C16H40Br6Mg4O5 (I-4) | r²SCAN+rVV10 shifted to the HSE06 gap | optical absorption edge at 1 μm⁻¹ (direct transitions only): 6.52 eV | calculated absorption onset relative to the band gap: 0.04 eV | optical absorption edge at 10 μm⁻¹ (direct transitions only): 7.24 eV | α at 589 nm (direct transitions only): 0.00 per μm | ideal solar cell efficiency for a 0.5 μm thick absorber with direct absorption only: 0.0 %
RbLiThCl6 (P-31c) | r²SCAN+rVV10 shifted to the HSE06 gap | optical absorption edge at 1 μm⁻¹ (direct transitions only): 6.75 eV | calculated absorption onset relative to the band gap: 0.04 eV | optical absorption edge at 10 μm⁻¹ (direct transitions only): 6.90 eV | α at 589 nm (direct transitions only): 0.00 per μm | ideal solar cell efficiency for a 0.5 μm thick absorber with direct absorption only: 0.0 %
PbMgIn2Br6 (R3) | r²SCAN+rVV10 shifted to the HSE06 gap | optical absorption edge at 1 μm⁻¹ (direct transitions only): 3.59 eV | calculated absorption onset relative to the band gap: 0.12 eV | optical absorption edge at 10 μm⁻¹ (direct transitions only): 3.94 eV | α at 589 nm (direct transitions only): 0.00 per μm | ideal solar cell efficiency for a 0.5 μm thick absorber with direct absorption only: 0.9 %
In2S3 (I41md, No. 109) | r²SCAN+rVV10 shifted to the HSE06 gap | optical absorption edge at 1 μm⁻¹ (direct transitions only): 2.91 eV | calculated absorption onset relative to the band gap: 0.03 eV | optical absorption edge at 10 μm⁻¹ (direct transitions only): 4.00 eV | α at 589 nm (direct transitions only): 0.00 per μm | ideal solar cell efficiency for a 0.5 μm thick absorber with direct absorption only: 5.4 %
OsC3O3Cl2 (C2/m) | r²SCAN+rVV10 shifted to the HSE06 gap | optical absorption edge at 1 μm⁻¹ (direct transitions only): 4.21 eV | calculated absorption onset relative to the band gap: 0.18 eV | optical absorption edge at 10 μm⁻¹ (direct transitions only): 4.30 eV | α at 589 nm (direct transitions only): 0.00 per μm | ideal solar cell efficiency for a 0.5 μm thick absorber with direct absorption only: 0.0 %
ZrBaBr6 (C2/m, No. 12) | r²SCAN+rVV10 shifted to the HSE06 gap | optical absorption edge at 1 μm⁻¹ (direct transitions only): 3.81 eV | calculated absorption onset relative to the band gap: 0.28 eV | optical absorption edge at 10 μm⁻¹ (direct transitions only): 3.99 eV | α at 589 nm (direct transitions only): 0.00 per μm | ideal solar cell efficiency for a 0.5 μm thick absorber with direct absorption only: 0.3 %
RaLiPO4 (P31c, No. 159) | r²SCAN shifted to the HSE06 gap | optical absorption edge at 1 μm⁻¹ (direct transitions only): 7.34 eV | calculated absorption onset relative to the band gap: 1.28 eV | optical absorption edge at 10 μm⁻¹ (direct transitions only): 7.72 eV | α at 589 nm (direct transitions only): 0.00 per μm | ideal solar cell efficiency for a 0.5 μm thick absorber with direct absorption only: 0.0 %
C13H12Cl2O5 (P21) | r²SCAN+rVV10 shifted to the HSE06 gap | optical absorption edge at 1 μm⁻¹ (direct transitions only): 4.00 eV | calculated absorption onset relative to the band gap: 0.16 eV | optical absorption edge at 10 μm⁻¹ (direct transitions only): 4.04 eV | α at 589 nm (direct transitions only): 0.00 per μm | ideal solar cell efficiency for a 0.5 μm thick absorber with direct absorption only: 0.0 %